Zn5SnS5Se (Pm) by PET-OMat-S (machine-learned potential) => lowest q = 0 optical phonon frequency ν_opt (minus sign if imaginary) 43.99 cm⁻¹
Ru3Sn4 (R-3m) by DFT-PBEsol => lowest q = 0 optical phonon frequency ν_opt (minus sign if imaginary) 86.50 cm⁻¹
Fe2Pt3Cu2 (C2/m) by MACE-MPA-0 (machine-learned potential) => lowest q = 0 optical phonon frequency ν_opt (minus sign if imaginary) 63.24 cm⁻¹
Cd2InVAs4 (I-4) by PET-OMat-S (machine-learned potential) => lowest q = 0 optical phonon frequency ν_opt (minus sign if imaginary) 38.53 cm⁻¹
ZnNi5 (Cmmm) by SevenNet-0 (machine-learned potential) => lowest q = 0 optical phonon frequency ν_opt (minus sign if imaginary) 152.5 cm⁻¹
HfTaV2O6 (R3) by MACE-MPA-0 (machine-learned potential) (remark: not the ground state) => lowest q = 0 optical phonon frequency ν_opt (minus sign if imaginary) 124.9 cm⁻¹
Zr2GeSbTe2 (P-4m2) by rev-vdW-DF2 => lowest q = 0 optical phonon frequency ν_opt (minus sign if imaginary) 80.05 cm⁻¹, reflectivity at 589 nm 51.53 %, index of refraction at 589 nm 4.146, extinction coefficient κ (λ = 589 nm) 2.781, index of refraction at 193 nm 1.233, extinction coefficient κ (λ = 193 nm) 2.414
FePt2Ge (Fm-3m) by SevenNet-0 (machine-learned potential) => lowest q = 0 optical phonon frequency ν_opt (minus sign if imaginary) -48.16 cm⁻¹
W2CoPt2Si4 (P3m1) by SevenNet-l3i5 (machine-learned potential) => lowest q = 0 optical phonon frequency ν_opt (minus sign if imaginary) 55.74 cm⁻¹
ScNbMnFe (F-43m) by PET-OMat-S (machine-learned potential) => lowest q = 0 optical phonon frequency ν_opt (minus sign if imaginary) 199.6 cm⁻¹
SnS2, sheet, +1.2% biaxial strain in its plane by DFT (LDA) => lowest q = 0 optical phonon frequency ν_opt (minus sign if imaginary) 196.5 cm⁻¹
C7H4F2Se (P21/m), at 0.5 GPa by HSE06+D3 => lowest q = 0 optical phonon frequency ν_opt (minus sign if imaginary) 24.93 cm⁻¹
Li6WO6 (R-3) by DFT-PBEsol => lowest q = 0 optical phonon frequency ν_opt (minus sign if imaginary) 171.8 cm⁻¹, average ε∞ 3.630, directionally averaged long-wavelength refractive index 1.905, birefringence (ne − no) -0.018
LiScPb2O6 (R3) by DFT-PBEsol => lowest q = 0 optical phonon frequency ν_opt (minus sign if imaginary) 119.2 cm⁻¹
Cd3Zn2Se4Te (R3m) by DFT-PBEsol => lowest q = 0 optical phonon frequency ν_opt (minus sign if imaginary) 24.09 cm⁻¹
Pb2SnZnSe4 (P4/mmm) by PET-MAD-S 1.6 (machine-learned potential) => lowest q = 0 optical phonon frequency ν_opt (minus sign if imaginary) -124.5 cm⁻¹
AuGa2 (Fm-3m) by PET-OMAD-S (machine-learned potential) => lowest q = 0 optical phonon frequency ν_opt (minus sign if imaginary) 140.5 cm⁻¹
C12H12S4 (P21/c), at 0.5 GPa by rVV10 => lowest q = 0 optical phonon frequency ν_opt (minus sign if imaginary) 19.09 cm⁻¹
Pb2B2SiO7 (P-421m) by SevenNet-0 (machine-learned potential) => lowest q = 0 optical phonon frequency ν_opt (minus sign if imaginary) 43.38 cm⁻¹
Ni2Ag2In5Bi (P3m1) by PET-OMat-S (machine-learned potential) => lowest q = 0 optical phonon frequency ν_opt (minus sign if imaginary) 34.95 cm⁻¹
TaMoW6 (Cmmm) by PET-OMat-S (machine-learned potential) => lowest q = 0 optical phonon frequency ν_opt (minus sign if imaginary) 129.7 cm⁻¹
NiAuCu2In8 (I4/mmm) by DFT-HSE06 => lowest q = 0 optical phonon frequency ν_opt (minus sign if imaginary) 65.59 cm⁻¹
ZnTaNi2 (P4/mmm) by DFT-PBEsol => lowest q = 0 optical phonon frequency ν_opt (minus sign if imaginary) 130.2 cm⁻¹
ZrFeH (Pmma) by SevenNet-l3i5 (machine-learned potential) => lowest q = 0 optical phonon frequency ν_opt (minus sign if imaginary) 115.8 cm⁻¹